## SnSi4C2Ge3 [Imm2]
DFT-r2SCAN results
energy of formation: 0.28 eV/atom

## Ba3La2Y2O9 [R3]
mBEEF results
hole mass (harmonic mean over directions): 1.428 m_e

## Mg3Zn4O7 [Imm2], La substituting for Mg (site 2 of 2), 1 in 6
SevenNet-l3i5 (machine-learned potential) results
substitution energy: -0.31 eV

## HfNb3V2N6 [P3m1], Zr_Hf, 1/4 substitution
DFT-PBEsol results
substitution energy: -0.04 eV

## AgZnGa (100) surface [I4mm], 12.1 Å thick
HISS results
work function: 4.06 eV

## SrSc4Zn5 [P4/mmm]
DFT-PBEsol results
remark: without LO-TO splitting
top optical phonon: 224 cm-1

## P, sheet
r2SCAN+D4 results
electron affinity: 4.14 eV

## SrMnSi [P4/nmm]
PET-OMat-S (machine-learned potential) results
remark: doubtful: it relaxed to a cell whose proportions differ from the given one's by over 8%
volume: 23.4 Å³/atom